Compound & Case & Method & Remark & Result \\
\hline
amorphous In-Ga oxide (In:Ga = 1:2) & Ga atom (with a share of the trapped electrons; neighbours O at 1.82, 1.96 and 2.01 Å; nearest metal In at 2.64 Å; 1.63 Å from the defect) at an O vacancy (charge 0; the missing O was bonded to 2 In and 1 Ga; nearest metals Ga at 1.6 Å, In at 1.7 Å, In at 2.7 Å, In at 2.9 Å and Ga at 3.4 Å) & r2SCAN & such values missed their lab check; a learned potential made the glass & C_Q(⁷¹Ga) -28.9 MHz; asymmetry parameter η of the electric field gradient tensor 0.65 \\
a-GaZnO (Ga:Zn = 5:1) & Ga atom (bonded to 4 O; 3.76 Å from the defect) at interstitial H (charge +1; as a hydroxyl; nearest metals Ga at 2.4 Å, Ga at 2.5 Å, Ga at 2.5 Å, Zn at 3.0 Å and Ga at 3.1 Å) & HSE06 on r2SCAN geometries & such values missed their lab check; a learned potential made the glass; the sign means little, as η is near 1 & C_Q(⁷¹Ga) -31.3 MHz \\
amorphous In-Ga-Zn-O (In:Ga:Zn = 1:4:1) & Ga atom (bonded to 5 O at 1.82 to 2.09 Å), quenched structure 4, no defects & LAK on r2SCAN geometries & such values missed their lab check; a learned potential made the glass & C_Q(⁷¹Ga) 20.0 MHz \\
a-InGaO (In:Ga = 1:5) & Ga atom (neighbours O at 1.85, 1.86 and 1.97 Å; H at 1.52 Å; nearest metal Ga at 2.99 Å; 1.52 Å from the defect) at interstitial H (charge -1; as H on metal; nearest metals Ga at 1.5 Å, Ga at 2.6 Å, Ga at 2.7 Å, In at 2.8 Å and Ga at 3.1 Å) & HSE06 on r2SCAN geometries & such values missed their lab check; a learned potential made the glass; usually not the lowest form at this charge; includes a lasting rearrangement of the glass & C_Q(⁷¹Ga) 36.8 MHz; asymmetry parameter η of the electric field gradient tensor 0.82 \\
Ga2O3 in the amorphous phase & Ga atom (bonded to 5 O; to 4 O without the defect; 2.56 Å from the defect) at interstitial H (charge -1; as a hydroxyl; nearest metals Ga at 2.5 Å, Ga at 2.6 Å, Ga at 3.1 Å, Ga at 3.1 Å and Ga at 3.2 Å) & LAK on r2SCAN geometries & such values missed their lab check; a learned potential made the glass; metals trap two of the electrons; includes a lasting rearrangement of the glass & C_Q(⁷¹Ga) -16.8 MHz \\
amorphous Ga-Zn oxide (Ga:Zn = 2:1) & Ga atom (bonded to 4 O at 1.80 to 1.89 Å), defect-free, quenched sample 6 & r2SCAN with semicore states & such values missed their lab check; a learned potential made the glass & C_Q(⁷¹Ga) 24.5 MHz \\
amorphous In-Ga-Zn oxide (In:Ga:Zn = 2:3:1) & Ga atom (neighbours O at 1.83, 1.90, 1.91 and 1.94 Å; H at 1.74 Å; nearest metal In at 3.08 Å; 1.74 Å from the defect) at an O vacancy holding one H (charge +1; as H on metal; the missing O was bonded to 2 In and 2 Ga; nearest metals In at 2.1 Å, Ga at 2.2 Å, Ga at 2.4 Å, In at 2.5 Å and Zn at 2.9 Å) & HSE06 on r2SCAN geometries & such values missed their lab check; a learned potential made the glass & C_Q(⁷¹Ga) 24.0 MHz; asymmetry parameter η of the electric field gradient tensor 0.22 \\
a-GaZnO (Ga:Zn = 1:1) & Ga atom (bonded to 6 O; to 5 O without the defect; 3.91 Å from the defect) at an O vacancy (charge +2; the missing O was bonded to 4 Zn; nearest metals Zn at 2.3 Å, Zn at 2.5 Å, Zn at 2.7 Å, Zn at 2.7 Å and Ga at 3.3 Å) & r2SCAN & such values missed their lab check; a learned potential made the glass & C_Q(⁷¹Ga) -26.9 MHz; asymmetry parameter η of the electric field gradient tensor 0.25 \\
amorphous In-Ga-Zn oxide (In:Ga:Zn = 3:2:1) & Ga atom (bonded to 4 O; 3.22 Å from the defect) at interstitial H (charge +1; as a hydroxyl; nearest metals Ga at 2.4 Å, In at 2.5 Å, In at 2.8 Å, In at 2.9 Å and In at 3.0 Å) & r2SCAN & such values missed their lab check; a learned potential made the glass & C_Q(⁷¹Ga) 11.1 MHz; asymmetry parameter η of the electric field gradient tensor 0.50 \\